formula  space group  method  remark  mixing energy relative to ScInAlN3 and ScInGaN3 in the Cm structure [meV/atom]
Sc2In2AlGaN6  Cm  DFT-PBE  doubtful: it includes the strain energy of another functional's geometry  4.251